Calculated properties

compound & space group & method & remark & hull distance [meV/atom] & ρ$_{calc}$ [g/cm3] & SOC-corrected formation energy [eV/atom] \\
\hline
HoO$_2$TeY & P2$_1$/m & r²SCAN & 4f levels left out & 0.0 & 6.82 & -3.282 \\